At the DD-RSH-CAM level, a H interstitial defect in diamond (carbon) shows a closest hydrogen–carbon distance, charge state +1 of 1.15 Å, a closest hydrogen–carbon distance, charge state 0 of 1.12 Å and a closest hydrogen–carbon distance, charge state -1 of 1.15 Å. At the DD-RSH-CAM level, H on N's site in Si2CN4 [Aea2] (on the 8b site with 1 C neighbours at a mean 1.21 Å) shows a closest hydrogen–carbon distance, charge state +2 of 1.08 Å, a displacement of H from the lattice site in charge state +2 of 1.39 Å, a closest hydrogen–silicon distance, charge state 0 of 1.45 Å, a displacement of H from the lattice site in charge state 0 of 0.35 Å, a closest hydrogen–carbon distance, charge state -2 of 1.09 Å and a displacement of H from the lattice site in charge state -2 of 1.57 Å. According to DD-RSH-CAM, a H interstitial defect in 3C-carborundum [#216] has a closest hydrogen–carbon distance, charge state +1 of 1.11 Å and a closest hydrogen–silicon distance, charge state -1 of 1.82 Å.